Simulation summary

Compound, System, Theory, Remark, Result
"freestanding (010)-oriented ZrO2 thin film 8 cation layers thick, cut from the ferroelectric orthorhombic Pca2_1 phase", "polar axis ∥ c, double-sided H2O adsorption at 2 per 27 Å² per face", r2SCAN+rVV10, not checked against measurements, polar displacement in the film's middle as a share of the bulk's (along the bulk's direction) 105 %; polar displacement of the cations relative to the anions in the film's middle (in-plane magnitude) 0.305 Å; polar displacement of the cations relative to the anions in the film's middle (out-of-plane magnitude) 0.000 Å
"freestanding (001)-oriented HfO2 thin film 6 cation layers thick, cut from the ferroelectric orthorhombic Pca2_1 phase", "polar axis ∥ c, biaxial strain ε = +1.5%, 1 × (OH⁻ on the +P face, H⁺ on the −P face) added per 27 Å² surface cell", r2SCAN+rVV10, not checked against measurements, polar displacement in the film's middle as a share of the bulk's (along the bulk's direction) 114 %; polar displacement of the cations relative to the anions in the film's middle (in-plane magnitude) 0.008 Å; polar displacement of the cations relative to the anions in the film's middle (toward the positive face) 0.315 Å